Simulation summary

## TaGaF5 (Immm, no. 71)
DFT (LDA) results
remark: doubtful: it relaxed to a cell whose proportions differ from the given one's by over 8%
density of states within about 0.2 eV of the Fermi level: 0.587 states/eV per atom

## BaCuZrO4 (I4mm), at 4 GPa
DFT-PBE results
remark: doubtful
density of states within about 0.2 eV of the Fermi level: 0.112 states/eV per atom

## AuSbAsBr (R3m, no. 160)
PBE+D3(BJ) results
density of states within about 0.2 eV of the Fermi level: 0.629 states/eV per atom
mean Fermi velocity: 5.281 10⁵ m/s

## CdGeN2 (P3m1)
DFT-PBE results
density of states within about 0.2 eV of the Fermi level: 0.135 states/eV per atom

## TaWC (C2/m, no. 12), (001) in-plane biaxial strain of -3.6%
DFT-PBE results
density of states within about 0.2 eV of the Fermi level: 0.327 states/eV per atom
energy relative to the unstrained cell: 73.75 meV/atom
mean in-plane stress, positive in tension: -25.58 GPa

## NbTi2MoC4 (Cmm2)
rSCAN results
density of states within about 0.2 eV of the Fermi level: 0.750 states/eV per atom

## ordered Zr0.5Ti0.5Se2 (P-4m2, no. 115)
DFT-PBEsol results
remark: doubtful
density of states within about 0.2 eV of the Fermi level: 0.132 states/eV per atom

## TiMoN (I-4m2, no. 119)
DFT-PBE results
density of states within about 0.2 eV of the Fermi level: 0.567 states/eV per atom
Drude plasma energy (mean over directions): 2.932 eV
Drude plasma energy (in the basal plane): 2.988 eV
Drude plasma energy (along c): 2.815 eV
resistivity times mean free path, ρλ (mean over directions): 17.87 10⁻¹⁶ Ω m²
resistivity times mean free path, ρλ (in the basal plane): 18.29 10⁻¹⁶ Ω m²

## PbSi4C4Sn (P3m1, no. 156), cell parameters taken from GeSi4C4Sn
DFT (r2SCAN) results
density of states within about 0.2 eV of the Fermi level: 0.270 states/eV per atom

## Nb3RuCN2 (I4mm)
DFT-PBEsol results
density of states within about 0.2 eV of the Fermi level: 0.573 states/eV per atom

## B2 ZnRh
DFT-PBEsol results
density of states within about 0.2 eV of the Fermi level: 0.817 states/eV per atom
mean Fermi velocity: 4.562 10⁵ m/s

## SrPt2As2 (P4/nmm, no. 129)
SCAN results
density of states within about 0.2 eV of the Fermi level: 0.563 states/eV per atom

## NiAs-type CrTe (P63/mmc, no. 194)
DFT-PBEsol results
density of states within about 0.2 eV of the Fermi level: 0.571 states/eV per atom
mean Fermi velocity: 3.746 10⁵ m/s
spin polarisation near the Fermi level: 41.06 %
largest spin moment on one atom: 3.667 μB
measured: ordered moment 2.45 μB (NiAs type, for Cr)

## HfWV2Si4 (Pm, no. 6)
DFT (LDA) results
density of states within about 0.2 eV of the Fermi level: 0.770 states/eV per atom

## CsLaSi4 (Pmmm, no. 47), cell parameters taken from RbLaSi4
DFT-PBE results
density of states within about 0.2 eV of the Fermi level: 0.307 states/eV per atom

## MoN (F-43m, no. 216)
PBE+D2 results
density of states within about 0.2 eV of the Fermi level: 1.084 states/eV per atom
mean Fermi velocity: 3.709 10⁵ m/s